Simulation summary

Crystal & System & Theory & Remark & Quadrupole coupling C_Q of ¹¹⁵In [MHz] \\
\hline
underdense amorphous InGaZnO$_4$ of density 4.75 g/cm³ & In atom (bonded to 5 O; 3.21 Å from the defect) at interstitial H (charge +1; as a hydroxyl; nearest metals Ga at 2.5 Å, Ga at 2.5 Å, Zn at 2.6 Å, In at 2.9 Å and In at 3.2 Å) & HSE06 on r2SCAN geometries & such values missed their lab check, which had only other elements; a learned potential made the glass; the structure isn't a minimum in HSE06 & 137 \\